DFT results

We ran r2SCAN on Bi2SeSI2 [Pmc21] and found that its density is 6.361 g/cm^3, its mean NN distance is 2.842 angstrom, its lattice constant a is 4.226 angstrom, its b-axis lattice constant is 10.88 angstrom, its length of lattice vector c is 8.892 angstrom and its average distance between S and its 3 nearest neighbours is 2.717 angstrom.

We ran r2SCAN on Ti2Ru2IrRhAl2 [I4mm, #107] and found that its density is 9.629 g/cm^3, its mean NN distance is 2.609 angstrom, its lattice constant a is 4.316 angstrom, its length of lattice vector c is 11.98 angstrom, its average distance between Rh and its 14 nearest neighbours is 2.812 angstrom and its average distance between Ir and its 14 nearest neighbours is 2.812 angstrom.

When Cs4Ba5Na3 [Amm2] is calculated with LDA, the density is 2.960 g/cm^3, the mean NN distance is 4.076 angstrom, the lattice constant a is 13.04 angstrom, the b-axis lattice constant is 8.131 angstrom, the length of lattice vector c is 13.63 angstrom and the average distance between Ba and its 6 nearest neighbours is 4.052 angstrom.

We ran PBE on Ga2PN [P-4m2, #115] and found that its density is 4.794 g/cm^3, its mean NN distance is 2.128 angstrom, its average distance between N and its 4 nearest neighbours is 2.068 angstrom and its average distance between P and its 4 nearest neighbours is 2.307 angstrom.